DFT results

compound, space group, theory, density [g/cm³], cohesive energy (E_coh) [eV atom⁻¹]
CsNbN2, P41212, GGA-PBE, 4.83, 5.38